{"compound": "isolated slab with 5 metal-atom layers built from bulk ferroelectric Pca21 HfO2 in the (110) orientation", "system": "polar axis along c, clean surfaces", "method": "HSE06 on r2SCAN+rVV10 geometries", "remark": "not checked against measurements; the k-mesh can miss a band edge", "IP (surface with the higher vacuum level) [eV]": 6.16, "E_vac − E_VBM at the surface with the lower E_vac [eV]": 6.06, "electron affinity (E_vac − EC), higher-E_vac face [eV]": 1.63, "χ (surface with lower E_vac) [eV]": 1.52, "calculated band gap (counting any surface states) [eV]": 4.53}
{"compound": "isolated slab with 6 metal-atom layers built from bulk ferroelectric Pca21 ZrO2 in the (010) orientation", "system": "polar axis along c, 4 H2O adsorbed on each surface per 27 Å² cell", "method": "one-shot HSE06 on r2SCAN+rVV10 orbitals and geometries", "remark": "not checked against measurements; some molecules are loosely bound and turn easily; sensitive to the arrangement of H; the k-mesh can miss a band edge", "IP (surface with the higher vacuum level) [eV]": 8.50, "E_vac − E_VBM at the surface with the lower E_vac [eV]": 7.04, "electron affinity (E_vac − EC), higher-E_vac face [eV]": 2.83, "χ (surface with lower E_vac) [eV]": 1.37, "calculated band gap (counting any surface states) [eV]": 5.67}
{"compound": "freestanding Hf0.5Zr0.5O2 membrane with (100) faces and 6 cation layers, derived from the centrosymmetric Pbcn polymorph", "system": "Miller indices referred to a 4.9 × 5.7 × 5.2 Å cell, alternating Hf and Zr planes, clean surface", "method": "one-shot HSE06 on r2SCAN+rVV10 orbitals and geometries", "remark": "this method missed its lab check; the k-mesh can miss a band edge", "ionisation energy I from bulk Ev (mean of top and bottom faces) [eV]": 8.68}